{"compound": "magnesium zinc cadmium selenide (Mg2ZnCdSe4)", "space_group": "I-4", "method": "vdW-DF-C09", "formation energy per atom [eV atom⁻¹]": -0.93}
{"compound": "Zr2AgAl", "space_group": "P4/mmm", "method": "HSE06 hybrid DFT", "Debye temperature (elastic) [K]": 299.0}
{"compound": "BaLuO2Cl", "space_group": "P4mm", "method": "DD-r2SCANH", "theoretical E_g^dir [eV]": 6.164}
{"compound": "Cd3HgSb4P4", "space_group": "R3m", "method": "SOGGA", "remark": "doubtful", "electronic density of states near the Fermi level (within about 0.4 eV) [states/eV per atom]": 0.359}
{"compound": "cesium potassium gold antimonide (Cs3K2AuSb2)", "space_group": "R-3m", "method": "r2SCAN meta-GGA", "cell volume per atom [A^3/atom]": 41.4}
{"compound": "Sn2ZrS3Te3", "space_group": "P3m1", "method": "r2SCAN meta-GGA", "remark": "doubtful: it includes the strain energy of another functional's geometry", "formation energy per atom [eV atom⁻¹]": -0.65}
{"compound": "Ba3AsBr3", "space_group": "Pm-3m", "method": "r2SCAN meta-GGA", "remark": "without LO-TO splitting", "highest-frequency Γ mode without LO–TO splitting [1/cm]": 114}
{"compound": "Ba-Ca-Ni compound BaCaNi", "space_group": "P21/m", "system": "uniaxial strain ε = +1% along [100]", "method": "SevenNet-0 (machine-learned potential)", "remark": "doubtful: it relaxed to a cell whose proportions differ from the given one's by over 8%", "lowest zone-center optical phonon frequency (negative if imaginary) [1/cm]": -69.36}
{"compound": "wolframite indium tantalate", "space_group": "P2/c", "system": "-1% equibiaxial strain in (001)", "method": "optB88-vdW", "theoretical E_g^dir [eV]": 3.938}
{"compound": "magnesium germanium phosphide", "space_group": "I-42d", "system": "uniaxial strain ε = +0.8% along [001]", "method": "r2SCAN+D3(BJ)", "static relative permittivity": 10.5}
{"compound": "copper mercury lead sulfide (Cu2HgPbS4)", "space_group": "I-42m", "system": "at 2 gigapascals", "method": "HSE06 hybrid DFT", "remark": "without LO-TO splitting", "highest-frequency Γ mode without LO–TO splitting [1/cm]": 330}
{"compound": "BaCdCu2Zn", "space_group": "I-4m2", "system": "on the lattice of BaCdAu2Zn", "method": "BEEF-vdW", "electronic density of states near the Fermi level (within about 0.2 eV) [states/eV per atom]": 0.461}
{"compound": "Ag-Pt compound Ag2Pt5", "space_group": "I4/mmm", "method": "PET-MAD-S 1.6 (machine-learned potential)", "second-order elastic constant C44 [GPa]": 42.28, "Poisson's ratio (Voigt–Reuss–Hill average)": 0.391, "longitudinal wave velocity of the polycrystalline aggregate [km s⁻¹]": 3.504, "speed of sound (shear waves, polycrystal) [km s⁻¹]": 1.482, "Debye temperature (elastic) [K]": 198.4}
{"compound": "Hf-Ni-Cu compound HfNi4Cu", "space_group": "F-43m", "method": "r2SCAN meta-GGA", "electron-phonon coupling constant λ": 0.175, "mean free path of electrons at 300 K [nm]": 8.875}
{"compound": "Mg3ZrIr4", "space_group": "P4/mmm", "system": "on the lattice of Mg3TaIr4", "method": "DFT-LDA", "electronic density of states near the Fermi level (within about 0.2 eV) [states/eV per atom]": 0.349}
{"compound": "Ti-Mo-Au compound Ti2MoAu", "space_group": "Fm-3m", "method": "GGA-PBEsol", "formation energy per atom [eV atom⁻¹]": -0.31}